Computed values

Compound  System  Functional  Remark  Shortest Re-Re distance within the cluster [Å]  Shortest distance to a surface O atom [Å]  Net Bader charge on the cluster [e]  Net Hirshfeld spin moment on the cluster [μB]  Adhesion energy against the free cluster frozen in this shape (positive if bound) [eV]
4-atom rhenium cluster supported on hydroxylated α-Al₂O₃(0001) bearing 15.3 bridging OH per square nanometre  lowest-energy structure lying parallel to the surface  r2SCAN+rVV10  the flat form isn't level  2.26  2.23  0.11  2.0  2.89